Computed values

formula; system; theory; mean Bader charge before the modification (surface Ge bonded to 1 F of the added atoms) [e]; mean Bader charge after the modification (surface Ge bonded to 1 F of the added atoms) [e]; mean length of the intact back bonds to Ge before the modification (surface Ge bonded to 1 F of the added atoms) [Å]; mean length of the intact back bonds to Ge after the modification (surface Ge bonded to 1 F of the added atoms) [Å]
mixed Cl/F-terminated Ge(100)-(2×1), made from the one-Cl-per-dimer-atom surface by replacing 3.1 Cl per nm² with F; cell area 1.28 nm²; r2SCAN+rVV10; 0.52; 0.72; 2.473; 2.472